Computed values

- gas-phase dissociative electron attachment e⁻ + MoF5(NHtBu) → MoF5⁻ + NHtBu: r²SCAN-D4//ωB97X-D3(BJ) (remark: not checked against measurements) 0 K thermochemical threshold energy -0.50 eV
- the gas-phase dissociative ionization e⁻ + CoCl(CO) → CoCl⁺ + CO + 2 e⁻: ωB97M-V//ωB97X-D3(BJ) (remark: not checked against measurements) 0 K thermochemical threshold energy 10.31 eV
- gas-phase dissociative electron attachment e⁻ + MoCp(allyl)(CO) → Mo(allyl)(CO)⁻ + Cp: r²SCAN-D4//ωB97X-D3(BJ) (remark: not checked against measurements; a ground state's spin is unsure) 0 K thermochemical threshold energy 3.29 eV
- e + AlH2(NiPr2) → H + AlH(NiPr2)+ + 2e (dissociative ionization, gas phase): PBE0-D3(BJ)//ωB97X-D3(BJ) (remark: not checked against measurements) 0 K thermochemical threshold energy 9.29 eV
- the gas-phase dissociative ionization e⁻ + Ru(allyl) → Ru + allyl⁺ + 2 e⁻: CCSD(T)//ωB97X-D3(BJ) (remark: not checked against measurements; some of this molecule's thresholds have a large triples correction; an atom's spin-orbit lowering may be too small) 0 K thermochemical threshold energy 10.91 eV
- gas-phase reaction e + GeFCl2 → GeFCl + Cl⁺ + 2e: PBE0-D3(BJ)//ωB97X-D3(BJ) (remark: not checked against measurements) 0 K thermochemical threshold energy 14.88 eV
- gas-phase negative ion formation via e⁻ + SF5Br → SF4Br + F⁻: ωB97M-V//ωB97X-D3(BJ) (remark: not checked against measurements; a species has a lower, rearranged form) 0 K thermochemical threshold energy 0.96 eV
- RuO2F2⁻ formation by electron attachment to gas-phase RuO3F2 with loss of a neutral oxygen atom: r²SCAN-D4//ωB97X-D3(BJ) (remark: not checked against measurements) 0 K thermochemical threshold energy -0.43 eV